[harmonic transition-state theory on optB88-vdW//rev-vdW-DF2] elementary step Mo(CH2CHCH2)(CO)2* + * → Mo(CO)2* + CH2CHCH2* on Mo(321) (remark: the same calculation in rev-vdW-DF2 missed its lab check on barriers; the barrier may be far too high, as the path may not begin at the reactant's lowest pose; DFT didn't follow the whole path): lg(k_fwd/s⁻¹) at 200 °C = 3.2, lg(k_fwd/s⁻¹) at 300 °C = 4.9, lg(k_fwd/s⁻¹) at 400 °C = 6.1, log10 of the reverse reaction rate per site in s⁻¹ at unit coverages and 300 °C = 2.9
[harmonic transition-state theory on optB88-vdW//rev-vdW-DF2] the reaction SiCl2* → SiCl* + Cl* on Cu(111) (remark: the same calculation in rev-vdW-DF2 missed its lab check on barriers): lg(k_fwd/s⁻¹) at 200 °C = 8.8, lg(k_fwd/s⁻¹) at 300 °C = 9.5, lg(k_fwd/s⁻¹) at 400 °C = 9.9, log10 of the reverse reaction rate per site in s⁻¹ at unit coverages and 300 °C = 9.7, log10 of the reactive sticking probability at 300 °C = 0.0
[harmonic transition-state theory on rev-vdW-DF2] NHCHCHN(a) → NCHCHN(a) + H(a) on NiAl(110)-Al/Ni (remark: this method missed its lab check on barriers): lg(k_fwd/s⁻¹) at 200 °C = 3.2, lg(k_fwd/s⁻¹) at 300 °C = 4.9, lg(k_fwd/s⁻¹) at 400 °C = 6.0, log10 of the reverse reaction rate per site in s⁻¹ at unit coverages and 300 °C = 3.1
[harmonic transition-state theory on r2SCAN+rVV10//rev-vdW-DF2] H loss from adsorbed CH3C(CH2)CH3 to give CH3C(CH2)CH2* and H* on β-Mo2N(001) with Mo/N termination (remark: the same calculation in rev-vdW-DF2 missed its lab check on barriers): lg(k_fwd/s⁻¹) at 200 °C = 8.9, lg(k_fwd/s⁻¹) at 300 °C = 9.6, lg(k_fwd/s⁻¹) at 400 °C = 10.0, log10 of the reverse reaction rate per site in s⁻¹ at unit coverages and 300 °C = 5.3, log10 of the reactive sticking probability at 300 °C = 0.0
[harmonic transition-state theory on RPBE//rev-vdW-DF2] CHNH(ads) → CH(ads) + NH(ads) on Si-terminated t-WSi2(112) (remark: the surface itself rearranges): lg(k_fwd/s⁻¹) at 200 °C = 3.0, lg(k_fwd/s⁻¹) at 300 °C = 4.7, lg(k_fwd/s⁻¹) at 400 °C = 5.9, log10 of the reverse reaction rate per site in s⁻¹ at unit coverages and 300 °C = -3.7
[harmonic transition-state theory on r2SCAN+rVV10//rev-vdW-DF2] CHOH* → CH* + OH* on Al/Co-terminated CoAl(110) (remark: the same calculation in rev-vdW-DF2 missed its lab check on barriers; the slab's lower magnetic state isn't used): lg(k_fwd/s⁻¹) at 200 °C = 12.8, lg(k_fwd/s⁻¹) at 300 °C = 12.8, lg(k_fwd/s⁻¹) at 400 °C = 12.9, log10 of the reverse reaction rate per site in s⁻¹ at unit coverages and 300 °C = -1.1
[harmonic transition-state theory on r2SCAN+rVV10//rev-vdW-DF2] SiI2N(C(CH3)(NCH(CH3)2))(CH(CH3)2)* → iPr-amd* + SiI2* on the Ni/Si-terminated NiSi(111) surface, iPr-amd: N,N'-diisopropylacetamidinate (remark: the same calculation in rev-vdW-DF2 missed its lab check on barriers; close to its periodic image, so may depend on the cell's size; further bonds break past the saddle): lg(k_fwd/s⁻¹) at 200 °C = 2.9, lg(k_fwd/s⁻¹) at 300 °C = 4.8, lg(k_fwd/s⁻¹) at 400 °C = 6.0
[harmonic transition-state theory on optB88-vdW//rev-vdW-DF2] reaction Ru(CH2CHCHCH2)(PhEt)* → Ru(CH2CHCHCH2)* + PhEt* on Ru(0001) precovered with 7.5 H per nm², 1.59 nm² cell, PhEt: ethylbenzene (remark: the same calculation in rev-vdW-DF2 missed its lab check on clean surfaces' barriers; the barrier may be far too high, as the path may not begin at the reactant's lowest pose; may be too fast, as any rise to the separated fragments isn't counted): lg(k_fwd/s⁻¹) at 200 °C = 9.0, lg(k_fwd/s⁻¹) at 300 °C = 9.6, lg(k_fwd/s⁻¹) at 400 °C = 10.1, log10 γ (reaction probability per gas-phase collision with the surface, no blocking by the layer, 300 °C) = 0.0
[harmonic transition-state theory on optB88-vdW//rev-vdW-DF2] the reaction Ti(NH2)Cl* → TiCl* + NH2* on N/Ti-terminated TiN(100) (remark: the same calculation in rev-vdW-DF2 missed its lab check on barriers): lg(k_fwd/s⁻¹) at 200 °C = -8.8, lg(k_fwd/s⁻¹) at 300 °C = -5.0, lg(k_fwd/s⁻¹) at 400 °C = -2.4, log10 of the reverse reaction rate per site in s⁻¹ at unit coverages and 300 °C = 10.6
[harmonic transition-state theory on optB88-vdW//rev-vdW-DF2] elementary step CHNH2* → NH2* + CH* on Ni-terminated δ-phase Ni2Si(100) (b < a < c setting) (remark: the same calculation in rev-vdW-DF2 missed its lab check on barriers): lg(k_fwd/s⁻¹) at 200 °C = -0.5, lg(k_fwd/s⁻¹) at 300 °C = 1.9, lg(k_fwd/s⁻¹) at 400 °C = 3.7, log10 of the reverse reaction rate per site in s⁻¹ at unit coverages and 300 °C = -1.4
[harmonic transition-state theory on optB88-vdW//rev-vdW-DF2] reaction Al(acac)(CH3)2* → Al(acac)(CH3)* + CH3* on Al-terminated θ-CuAl2(001), acac: acetylacetonate (remark: the same calculation in rev-vdW-DF2 missed its lab check on barriers): lg(k_fwd/s⁻¹) at 200 °C = 6.8, lg(k_fwd/s⁻¹) at 300 °C = 7.8, lg(k_fwd/s⁻¹) at 400 °C = 8.5, log10 of the reverse reaction rate per site in s⁻¹ at unit coverages and 300 °C = 5.7, log10 of the reactive sticking probability at 300 °C = 0.0
[harmonic transition-state theory on RPBE//rev-vdW-DF2] IrF* + * → Ir* + F* on Ir(211), with * a surface site: lg(k_fwd/s⁻¹) at 200 °C = 3.1, lg(k_fwd/s⁻¹) at 300 °C = 4.7, lg(k_fwd/s⁻¹) at 400 °C = 5.9, log10 of the reverse reaction rate per site in s⁻¹ at unit coverages and 300 °C = 9.6
[harmonic transition-state theory on r2SCAN+rVV10//rev-vdW-DF2] elementary step SiI4* + * → SiI3* + I* on NiSi2(111) with Si termination (remark: the same calculation in rev-vdW-DF2 missed its lab check on barriers; an adsorbate has partly split): lg(k_fwd/s⁻¹) at 200 °C = 11.4, lg(k_fwd/s⁻¹) at 300 °C = 11.5, lg(k_fwd/s⁻¹) at 400 °C = 11.6
[harmonic transition-state theory on rev-vdW-DF2] elementary step SiClF3* + * → SiClF2* + F* on TaSi2(10-12) with Si termination (remark: this method missed its lab check on barriers; the saddle is mainly another motion than the bond's breaking): lg(k_fwd/s⁻¹) at 200 °C = 5.4, lg(k_fwd/s⁻¹) at 300 °C = 6.5, lg(k_fwd/s⁻¹) at 400 °C = 7.3, log10 of the reverse reaction rate per site in s⁻¹ at unit coverages and 300 °C = 3.7, log10 of the reactive sticking probability at 300 °C = -7.1
[harmonic transition-state theory on optB88-vdW//rev-vdW-DF2] dissociation of adsorbed SiH3SiH2 into adsorbed SiH3 and SiH2 on the Si-terminated Mo3Si(110) surface (remark: the same calculation in rev-vdW-DF2 missed its lab check on barriers; an adsorbate has partly split): lg(k_fwd/s⁻¹) at 200 °C = 8.8, lg(k_fwd/s⁻¹) at 300 °C = 9.6, lg(k_fwd/s⁻¹) at 400 °C = 10.1
[harmonic transition-state theory on optB88-vdW//rev-vdW-DF2] SiFN(CH3)2(ads) → N(CH3)2(ads) + SiF(ads) on Si-terminated t-MoSi2(112) (remark: the same calculation in rev-vdW-DF2 missed its lab check on barriers; the surface itself rearranges): lg(k_fwd/s⁻¹) at 200 °C = 11.0, lg(k_fwd/s⁻¹) at 300 °C = 11.4, lg(k_fwd/s⁻¹) at 400 °C = 11.7, log10 of the reverse reaction rate per site in s⁻¹ at unit coverages and 300 °C = 11.5
[harmonic transition-state theory on rev-vdW-DF2] the reaction SiI3* → SiI2* + I* on Si-terminated NbSi2(10-12) (remark: this method missed its lab check on barriers): lg(k_fwd/s⁻¹) at 200 °C = 11.8, lg(k_fwd/s⁻¹) at 300 °C = 11.9, lg(k_fwd/s⁻¹) at 400 °C = 12.0
[harmonic transition-state theory on rev-vdW-DF2] elementary step CH3NHCH2CH2N(CH3)CH3* + * → CH3N(CH3)CH2CH2NCH3* + H* on CoSi2(111) with Si termination (remark: this method missed its lab check on barriers): lg(k_fwd/s⁻¹) at 200 °C = 7.5, lg(k_fwd/s⁻¹) at 300 °C = 8.5, lg(k_fwd/s⁻¹) at 400 °C = 9.3, log10 of the reverse reaction rate per site in s⁻¹ at unit coverages and 300 °C = 5.9, log10 of the reactive sticking probability at 300 °C = 0.0
[harmonic transition-state theory on optB88-vdW//rev-vdW-DF2] conversion of adsorbed RhH(CO)2 and adsorbed hydrogen into adsorbed Rh(CO)2 and adsorbed H2 on Al/Rh-terminated RhAl(110) (remark: the same calculation in rev-vdW-DF2 missed its lab check on barriers): lg(k_f/s⁻¹) at 200 °C, site-normalised, unit coverages = -6.1, lg(k_f/s⁻¹) at 300 °C, site-normalised, unit coverages = -2.4, lg(k_f/s⁻¹) at 400 °C, site-normalised, unit coverages = 0.2, log10 of the reverse reaction rate per site in s⁻¹ at unit coverages and 300 °C = -1.5
[harmonic transition-state theory on optB88-vdW//rev-vdW-DF2] elementary step TaNBr* → TaBr* + N* over the nitrogen-terminated (10-11) facet of ε-phase TaN (remark: the same calculation in rev-vdW-DF2 missed its lab check on barriers; the saddle has no imaginary mode on a rigid slab): lg(k_fwd/s⁻¹) at 200 °C = -1.0, lg(k_fwd/s⁻¹) at 300 °C = 1.4, lg(k_fwd/s⁻¹) at 400 °C = 3.2, log10 of the reverse reaction rate per site in s⁻¹ at unit coverages and 300 °C = 8.9
[harmonic transition-state theory on rev-vdW-DF2] dissociation of adsorbed RuH(PF3)4 into adsorbed RuH(PF3)3 and PF3 on the Al-terminated RuAl(100) surface (remark: this method missed its lab check on barriers): lg(k_fwd/s⁻¹) at 200 °C = 1.8, lg(k_fwd/s⁻¹) at 300 °C = 3.7, lg(k_fwd/s⁻¹) at 400 °C = 5.1
[harmonic transition-state theory on RPBE//rev-vdW-DF2] CH2OH(a) → CHOH(a) + H(a) on Al3Sc(111)-Al/Sc: lg(k_fwd/s⁻¹) at 200 °C = 0.8, lg(k_fwd/s⁻¹) at 300 °C = 2.9, lg(k_fwd/s⁻¹) at 400 °C = 4.4, log10 of the reverse reaction rate per site in s⁻¹ at unit coverages and 300 °C = 2.4
[harmonic transition-state theory on r2SCAN+rVV10//rev-vdW-DF2] loss of one H atom from adsorbed Rh(C2H5)F5 to the Rh(111) surface, leaving Rh(C2H4)F5* and H* (remark: the same calculation in rev-vdW-DF2 missed its lab check on barriers; the energy of spin polarization is rev-vdW-DF2's; the slab's lower magnetic state isn't used; further bonds break past the saddle): lg(k_fwd/s⁻¹) at 200 °C = 4.8, lg(k_fwd/s⁻¹) at 300 °C = 6.1, lg(k_fwd/s⁻¹) at 400 °C = 7.1, log10 of the reverse reaction rate per site in s⁻¹ at unit coverages and 300 °C = 1.6
[harmonic transition-state theory on rev-vdW-DF2] CH2C(a) → CH2(a) + C(a) on IrSi(011) (Si termination, b < a < c) (remark: this method missed its lab check on barriers; the barrier may be too low, as DFT didn't follow the whole path): lg(k_fwd/s⁻¹) at 200 °C = -7.6, lg(k_fwd/s⁻¹) at 300 °C = -4.0, lg(k_fwd/s⁻¹) at 400 °C = -1.4, log10 of the reverse reaction rate per site in s⁻¹ at unit coverages and 300 °C = 5.5
[harmonic transition-state theory on RPBE//rev-vdW-DF2] reaction SiH* → H* + Si* on Si-terminated ZrSi2(021) (axes c < a < b): lg(k_fwd/s⁻¹) at 200 °C = 8.1, lg(k_fwd/s⁻¹) at 300 °C = 8.9, lg(k_fwd/s⁻¹) at 400 °C = 9.6, log10 of the reverse reaction rate per site in s⁻¹ at unit coverages and 300 °C = 7.3
[harmonic transition-state theory on RPBE//rev-vdW-DF2] the reaction C2H4* → 2 CH2* on Si-terminated Mo5Si3(110): lg(k_fwd/s⁻¹) at 200 °C = -4.5, lg(k_fwd/s⁻¹) at 300 °C = -1.5, lg(k_fwd/s⁻¹) at 400 °C = 0.7, log10 of the reverse reaction rate per site in s⁻¹ at unit coverages and 300 °C = 1.0, log10 of the reactive sticking probability at 300 °C = -10.7
[harmonic transition-state theory on RPBE//rev-vdW-DF2] the reaction SiCl2I2* → SiCl2I* + I* on Si/Ti-terminated C54-TiSi2(131) (axes a < b < c) (remark: an adsorbate has partly split; it probably has a faster way to split): lg(k_fwd/s⁻¹) at 200 °C = 12.1, lg(k_fwd/s⁻¹) at 300 °C = 12.2, lg(k_fwd/s⁻¹) at 400 °C = 12.2
[harmonic transition-state theory on r2SCAN+rVV10//rev-vdW-DF2] elementary step SiI2N(C(CH3)(NCH3))(CH3)* → SiIN(C(CH3)(NCH3))(CH3)* + I* on CsCl-structured RuSi(110) with mixed Ru/Si termination (remark: the same calculation in rev-vdW-DF2 missed its lab check on barriers; the saddle has no imaginary mode on a rigid slab): lg(k_fwd/s⁻¹) at 200 °C = 9.5, lg(k_fwd/s⁻¹) at 300 °C = 10.1, lg(k_fwd/s⁻¹) at 400 °C = 10.4, log10 of the reverse reaction rate per site in s⁻¹ at unit coverages and 300 °C = 6.3
[harmonic transition-state theory on optB88-vdW//rev-vdW-DF2] reaction Rh(CH2CCH2)* → Rh* + CH2CCH2* on Si-terminated MnP-type RhSi(011) (axes b < a < c) (remark: the same calculation in rev-vdW-DF2 missed its lab check on barriers; a much lower path may exist): lg(k_fwd/s⁻¹) at 200 °C = 1.1, lg(k_fwd/s⁻¹) at 300 °C = 3.3, lg(k_fwd/s⁻¹) at 400 °C = 4.8, log10 of the reverse reaction rate per site in s⁻¹ at unit coverages and 300 °C = 7.5
[harmonic transition-state theory on optB88-vdW//rev-vdW-DF2] CH2NH* → CH2* + NH* on Al/Ir-terminated IrAl(110) (remark: the same calculation in rev-vdW-DF2 missed its lab check on barriers): lg(k_fwd/s⁻¹) at 200 °C = 4.4, lg(k_fwd/s⁻¹) at 300 °C = 6.0, lg(k_fwd/s⁻¹) at 400 °C = 7.2, log10 of the reverse reaction rate per site in s⁻¹ at unit coverages and 300 °C = 5.8, log10 of the reactive sticking probability at 300 °C = 0.0
[harmonic transition-state theory on rev-vdW-DF2] reaction tmeda* + O* → CH3N(CH3)CH2CHN(CH3)CH3* + OH* on Ni(111), tmeda: tetramethylethylenediamine (remark: this method missed its lab check on barriers): lg(k_f/s⁻¹) at 200 °C, site-normalised, unit coverages = -0.6, lg(k_f/s⁻¹) at 300 °C, site-normalised, unit coverages = 1.8, lg(k_f/s⁻¹) at 400 °C, site-normalised, unit coverages = 3.5, log10 of the reverse reaction rate per site in s⁻¹ at unit coverages and 300 °C = 1.2
[harmonic transition-state theory on r2SCAN+rVV10//rev-vdW-DF2] the reaction Al(CH3CH(CH2)CH3)2* + Ti(CH3)Cl3* → Al(CH3CH(CH2)CH3)2Cl* + Ti(CH3)Cl2* on Al-terminated γ-TiAl(110) (remark: the same calculation in rev-vdW-DF2 missed its lab check on barriers; only an estimate, as no saddle converged; the slab's lower magnetic state isn't used): lg(k_f/s⁻¹) at 200 °C, site-normalised, unit coverages = 7.3, lg(k_f/s⁻¹) at 300 °C, site-normalised, unit coverages = 8.4, lg(k_f/s⁻¹) at 400 °C, site-normalised, unit coverages = 9.1